First-principles data

Formula; Space group; System; Theory; Result; experiment
SiWS₅; I4mm, tetragonal; -; DFT-PBE; average DOS within approximately ±0.2 eV of the Fermi level 0.453 states/eV per atom; -
YTaO4; P-4m2; -; DFT-PBE; "lattice constant a 3.584 Å; c lattice constant 5.434 Å; ρ 7.940 g/cm³; average nearest-neighbour interatomic distance 2.100 Å"; YTaO4 (phase not stated): density 7.5 g/cm³ (Nb-activated phosphor)
Cu₃S₂Se; P3m1, trigonal; -; PET-MAD-S 1.6 (machine-learned potential); "arithmetic mean of the Voigt and Reuss shear moduli 20.31 GPa; isotropic Young's modulus in the Voigt–Reuss–Hill (VRH) scheme 56.59 GPa; stiffness matrix element C11 112.0 GPa; stiffness matrix element C12 74.18 GPa; stiffness matrix element C13 72.85 GPa; stiffness matrix element C33 133.0 GPa"; -
rock-salt HfC; -; -; DFT-PBE; average volume per atom 12.5 Å^3/atom; -
W₅Mo₂; Fmmm, orthorhombic; +3% (001) biaxial strain; EAM (force field); average volume per atom 16.4 Å^3/atom; -
LuRhCo; Imma, orthorhombic; -; DFT-PBEsol; "average DOS within approximately ±0.2 eV of the Fermi level 1.067 states/eV per atom; spin polarization ratio near the Fermi energy -22.13 %; arithmetic mean of the Voigt and Reuss shear moduli 59.60 GPa; isotropic Young's modulus in the Voigt–Reuss–Hill (VRH) scheme 157.0 GPa; maximum spin magnetic moment on a single atom 0.664 μ_B; VRH Poisson's ratio 0.317"; -
Fe3NiB4; Imm2; -3% uniaxial strain along [001]; DFT-PBEsol; "lattice constant a 2.941 Å; length of lattice vector b 2.937 Å; c lattice constant 14.22 Å; ρ 7.284 g/cm³; average nearest-neighbour interatomic distance 1.914 Å; shortest Ni nearest-neighbour distance 2.032 Å"; -
GeSe; -; sheet; HSE06@PBE; calculated minimum direct band gap 1.540 eV; -